β-Si3N4(0001) with 6.0 Si-H and 6.0 NH per nm² and adsorbed WF6, intact molecule, surface coverage 0.67 nm^-2
functional: r²SCAN+rVV10
remark: the gap nearly closes, so it's sensitive to the cell and method
minimum non-bonding separation of adsorbate W from surface N: 3.89 Å
largest change in tungsten-fluorine bond length on adsorption: 0.003 Å